crystal	system	functional	remark	log10 of the desorption rate constant in s⁻¹ (200 °C)	log10 of the desorption rate constant in s⁻¹ (300 °C)	log10 of the desorption rate constant in s⁻¹ (400 °C)
CH2CO adsorbate on Mo(110)	-	detailed balance with unit sticking on rev-vdW-DF2	this method missed its lab check on binding energies	-11.5	-6.4	-2.9
HI adsorbed on W(110)	-	detailed balance with unit sticking on rev-vdW-DF2	this method missed its lab check on binding energies	6.5	8.0	9.0
SiO adsorbed on Al-terminated Al3Ti(110)	-	detailed balance with unit sticking on optB88-vdW//rev-vdW-DF2	the same calculation in rev-vdW-DF2 missed its lab check on binding energies; some starts fell apart, so it may be short-lived	-10.0	-5.4	-2.2
atomic I adsorbed on Ni-terminated δ-Ni2Si(100) (axes b < a < c)	-	detailed balance with unit sticking on optB88-vdW//rev-vdW-DF2	the same calculation in rev-vdW-DF2 missed its lab check on binding energies	-18.1	-12.5	-8.5
F adatom on N/Ti-terminated TiN(100)	-	detailed balance with unit sticking on RPBE//rev-vdW-DF2	the same calculation in rev-vdW-DF2 missed its lab check on binding energies	-39.7	-30.2	-23.6
N2H4 adsorbate on Ir(111)	-	detailed balance with unit sticking on optB88-vdW//rev-vdW-DF2	the same calculation in rev-vdW-DF2 missed its lab check on binding energies	0.6	3.5	5.4
O2* on tetragonal MoSi2(110) (Mo/Si termination)	-	detailed balance with unit sticking on optB88-vdW//rev-vdW-DF2	the same calculation in rev-vdW-DF2 missed its lab check on binding energies; some starts fell apart, so it may be short-lived	-13.4	-8.2	-4.5
CH3I adsorbed on Al-terminated Al3Ta(110)	-	detailed balance with unit sticking on r2SCAN+rVV10//rev-vdW-DF2	the same calculation in rev-vdW-DF2 missed its lab check on binding energies	10.3	11.0	11.5
CH3CHO adsorbed on NiSi(111) exposing both Ni and Si atoms	-	detailed balance with unit sticking on r2SCAN+rVV10//rev-vdW-DF2	the same calculation in rev-vdW-DF2 missed its lab check on binding energies	-5.3	-1.3	1.5
CH3C(CH2)CH3 adsorbed on Al3Sc(111) exposing both Al and Sc atoms	-	detailed balance with unit sticking on rev-vdW-DF2	this method missed its lab check on binding energies	9.8	10.8	11.5
AlH2(Me-amd) adsorbed on Ru(0001)	Me-amd: N,N'-dimethylacetamidinate	detailed balance with unit sticking on rev-vdW-DF2	this method missed its lab check on binding energies; some starts fell apart, so it may be short-lived	-20.3	-13.7	-9.2
AlClI2 adsorbed on an aluminum-terminated γ-TiAl(110) slab	-	detailed balance with unit sticking on r2SCAN+rVV10//rev-vdW-DF2	the same calculation in rev-vdW-DF2 missed its lab check on binding energies; the slab's lower magnetic state isn't used	-6.8	-2.6	0.3
AlCl3 adsorbate on Rh(211)	-	detailed balance with unit sticking on RPBE//rev-vdW-DF2	the same calculation in rev-vdW-DF2 missed its lab check on binding energies; some starts fell apart, so it may be short-lived	-0.2	2.7	4.7
C2H4 adsorbed on CoSi2(110) exposing both Co and Si atoms	-	detailed balance with unit sticking on RPBE//rev-vdW-DF2	the same calculation in rev-vdW-DF2 missed its lab check on binding energies	8.7	10.1	11.1
SiHCl3 on Si-terminated C54-TiSi2(111)	-	detailed balance with unit sticking on r2SCAN+rVV10//rev-vdW-DF2	the same calculation in rev-vdW-DF2 missed its lab check on binding energies; an adsorbed state has a lower form, perhaps behind a barrier; a pose with a barely broken bond is lower; some starts fell apart, so it may be short-lived	12.5	13.0	13.3
SiH3OC(CH3)(CHC(CH3)(O)) adsorbed on Si-terminated MnP-type RhSi(011) (axes b < a < c)	-	detailed balance with unit sticking on rev-vdW-DF2	this method missed its lab check on binding energies; a lower, chelated state may have been missed	-0.7	2.7	5.1
CH3CH2CH3 adsorbed on NiAl(110) exposing both Al and Ni atoms	-	detailed balance with unit sticking on rev-vdW-DF2	this method missed its lab check on binding energies	12.4	12.8	13.0
SiH3OH* on Si-terminated t-WSi2(112)	-	detailed balance with unit sticking on rev-vdW-DF2	this method missed its lab check on binding energies	10.6	11.6	12.2
SiF2 adsorbed on Co/Si-terminated CoSi(100)	-	detailed balance with unit sticking on r2SCAN+rVV10//rev-vdW-DF2	the same calculation in rev-vdW-DF2 missed its lab check on binding energies; the slab's lower magnetic state isn't used	-9.9	-5.3	-2.2
CO2 adsorbed on Al/Co-terminated CoAl(110)	-	detailed balance with unit sticking on optB88-vdW//rev-vdW-DF2	the same calculation in rev-vdW-DF2 missed its lab check on binding energies	6.8	8.5	9.6